Compound	Symmetry	Method	Absorptive part ε2 of the interband dielectric function averaged from 800 to 2500 nm
Pd2ZnAl4	P4/mmm, tetragonal	r²SCAN	21
NiPd2Au	R-3m, rhombohedral	r²SCAN	38